Q: What does r2SCAN ΔSCF on r2SCAN+rVV10 geometries give for a Hf atom (in C10H10ClHf; bonded to 10 C and Cl, and to O of the surface) of the adsorbed product of the step O-H* + HfCp2Cl2 → O-Hf(C5H5)2Cl* + HCl on hydroxyl-covered monoclinic HfO2(-111) with OH densities of 2.3 nm⁻² (terminal) and 2.3 nm⁻² (bridging) (coverage 0.76 per nm²) (remark: its lab check passed, but had no case like this; the product may have lower forms; less sure for a transition metal in a compound)?
A: The Hf 4f7/2 relative binding energy (substrate line set to zero) is 0.11 eV, the Hf 4f7/2 core-level shift excluding final-state screening, relative to the same line of the substrate is 0.26 eV and the ΔBE_final(Hf 4f7/2) vs. substrate peak is -0.15 eV.